Calculated properties

1. Cu7IrAl8O16 [P2/m, no. 10], distant dopant pair: r²SCAN (remark: doubtful: the reference from which the result counts may be unsound) pair interaction energy (negative = attractive) -0.358 eV
2. YHf5In8 [Cmmm], close pair: r2SCAN+SOC (remark: doubtful: it includes the strain energy of another functional's geometry) pair interaction energy (negative = attractive) -0.200 eV
3. Au9Cu8Ag [C2/m, no. 12], pair in the middle configuration: EAM (force field) pair interaction energy (negative = attractive) -0.039 eV
4. Sc7BiTe2Se2 [P1, no. 1], near configuration: vdW-DF3-opt1 (remark: doubtful: it includes the strain energy of another functional's geometry) pair interaction energy (negative = attractive) -0.810 eV